Computed values

According to PBE, a (111)-oriented film of cobalt (Co) (around 8 angstroms thick, outermost cobalt swapped out for rhodium) has a total magnetic moment per atom of 1.22 Bohr magnetons per atom.

At the vdW-DF-cx level, Ni3Pd3CoV (P-4m2) (remark: doubtful) shows a total magnetic moment per atom of 0.39 Bohr magnetons per atom.

At the vdW-DF2 level, the (11-20) surface plane of cesium nickel trichloride (CsNiCl3) (P63/mmc) (14.2 Å slab) shows a total magnetic moment per atom of 0.40 Bohr magnetons per atom.

According to PBEsol, the (10-10) surface plane of CoRu (P-3m1) (6.9 Å slab) has a total magnetic moment per atom of 0.85 Bohr magnetons per atom.

According to PBEsol, the (100) surface plane of Cu2Sb-type manganese aluminum germanide (P4/nmm) (3.9 Å slab) has a total magnetic moment per atom of 1.00 Bohr magnetons per atom.

According to PBE, Mn2CoFe (F-43m) has a total magnetic moment per atom of 1.71 Bohr magnetons per atom.

At the vdW-DF-C09 level, a (110)-oriented film of nickel monoaluminide (NiAl) (around 14 angstroms thick, outermost aluminum swapped out for iron) shows a total magnetic moment per atom of 0.51 Bohr magnetons per atom.

According to LDA, CrTiCl6 (R3) has a total magnetic moment per atom of 0.50 Bohr magnetons per atom.